First-principles data

Crystal	Case	Theory	Remark	Result
a free-standing (110) film of 2 cation layers cut from tetragonal (P42/nmc) ZrO2	indexed on a 3.6 × 3.6 × 5.2 Å cell, in-plane lattice relaxed, with areas as cut, bare, held to its symmetry	r2SCAN on r2SCAN+rVV10 geometries	not checked against measurements	energy of the crystal that it was cut from relative to the bulk monoclinic (P21/c) phase 79.8 meV per cation
a single Rh adatom on α-cristobalite SiO2(101) with 4.9 Si-H per nm²	including any reaction with the surface	HSE06+D3(BJ)//r2SCAN+rVV10	the same calculation in r2SCAN+rVV10 missed its lab check; it reacts with the surface, and a lower structure may well be missing	binding energy against the free atom (positive if bound) 2.27 eV
Zn(C<sub>2</sub>H<sub>5</sub>)Cl adsorbed on the Ir (111) facet	-	rev-vdW-DF2	a bond is so stretched that an adsorbate may be little more than its pieces; some starts fell apart, so it may be short-lived	shortest bond from adsorbate Zn to surface Ir 2.65 Å; shortest bond from adsorbate Cl to surface Ir 2.36 Å; Zn-C bond length within the adsorbate 1.98 Å; C-H bond length within the adsorbate 1.10 Å; C-C bond length within the adsorbate 1.52 Å
aqueous half-reaction [MoO2F3(OH)]²⁻ + e⁻ ⇌ [MoO2F3(OH)]³⁻	-	PBE0-D3(BJ)/SMD//B3LYP-D4 with no outer waters and a literature proton hydration energy	the same calculation in ωB97M-V/SMD missed its lab check; the method's mean absolute error on like measurements is 0.38 V	standard reduction potential vs SHE -1.39 V